Computed values

| Compound | System | Theory | Remark | Result |
|---|---|---|---|---|
| Si(111), with one H on each top Si atom, then modified (added H: 1.7 per nm²) | recoil ejection of SiH from the surface, entire SiH fragment knocked perpendicularly away from the surface, initially held by 3 Si–Si bonds with its Si atom 1.50 Å lower than the highest atom, lateral cell area 1.15 nm², 0 K | HSE06 on r2SCAN geometries | the same calculation in r2SCAN missed its lab check on differences between elements' cohesive energies | energy cost of removing a neutral SiH group with both fragment and surface held rigid 7.42 eV |
| β-Si3N4(0001) with 6.0 F and 6.0 NH per nm² | recoil ejection of NH from the surface, kick 50° from the outward normal at a random open azimuth to the group NH as a whole, which has 2 N-Si bonds to the surface and whose N lies 1.32 Å below the highest atom, 1.50 nm² cell at 0 K | PBEsol on r2SCAN geometries | not checked against measurements | energy cost of removing a neutral NH group with both fragment and surface held rigid 7.86 eV |
| α-cristobalite SiO2(101) with 4.9 single silanols per nm², then modified (added HCl: 1.2 per nm²) | recoil ejection of Cl from the surface, kick along the outward normal to the Cl atom, which has no covalent bonds to the surface and is outermost, 1.63 nm² cell at 0 K | HSE06 on r2SCAN geometries | not checked against measurements; it's an ion on the surface but leaves neutral, so this includes moving an electron | unrelaxed removal energy of neutral Cl (all atoms fixed) 5.66 eV |
| bare amorphous HfO2 | recoil ejection of O from the surface, PKA: outermost O with 2 O–Hf bonds to the surface, direction: outward normal, cell: 1.19 nm², temperature: 0 K | HSE06 on r2SCAN geometries | not checked against measurements; a learned potential made the glass | unrelaxed removal energy of neutral O (all atoms fixed) 9.27 eV |
| Si0.5Ge0.5(100)-(2×1), with one H on each dimer atom, then modified (H replaced by F: 3.3 per nm²) | recoil ejection of F from the surface, momentum imparted along the outward normal to the topmost atom, F, held to the surface by 1 F-Si bond, 1.22 nm² surface cell at 0 K | HSE06 on r2SCAN geometries | not checked against measurements | unrelaxed removal energy of neutral F (all atoms fixed) 5.73 eV |
| clean (100) surface of TaC | recoil ejection of C from the surface, PKA: outermost C with 5 C–Ta bonds to the surface, direction: outward normal, cell: 0.79 nm², temperature: 0 K | r2SCAN+rVV10 on r2SCAN geometries | not checked against measurements | unrelaxed removal energy of neutral C (all atoms fixed) 8.96 eV |
| bare Cu(110) | recoil ejection of Cu from the surface, kick along the outward normal to the Cu atom, which has 11 Cu-Cu bonds to the surface and lies 1.14 Å below the highest atom, 0.72 nm² cell at 0 K | DFT (r2SCAN) | this method missed its lab check on differences between elements' cohesive energies | unrelaxed removal energy of neutral Cu (all atoms fixed) 4.96 eV |
| fluorinated α-Al2O3(0001), with 5.1 terminal F and 5.1 bridging F per nm² | recoil ejection of F from the surface, momentum imparted along the outward normal to the topmost atom, F, held to the surface by 1 F-Al bond, 1.37 nm² surface cell at 0 K | DFT (r2SCAN) | not checked against measurements | unrelaxed removal energy of neutral F (all atoms fixed) 6.98 eV |
| initially adsorbate-free W(110) slab with Cl added at an areal density of 4.7 nm⁻² | recoil ejection of WCl from the surface, kick along the outward normal to the group WCl as a whole with ligands that it shared with its neighbours, which has 10 W-W, 1 W-Cl and 2 Cl-W bonds to the surface and whose W lies 1.83 Å below the highest atom, 0.85 nm² cell at 0 K | RPBE on r2SCAN geometries | the same calculation in r2SCAN missed its lab check on differences between elements' cohesive energies | energy cost of removing a neutral WCl group with both fragment and surface held rigid 9.16 eV |
| clean (100) surface of TiC | recoil ejection of C from the surface, PKA: outermost C with 5 C–Ti bonds to the surface, direction: outward normal, cell: 0.75 nm², temperature: 0 K | PBEsol on r2SCAN geometries | not checked against measurements | unrelaxed removal energy of neutral C (all atoms fixed) 9.55 eV |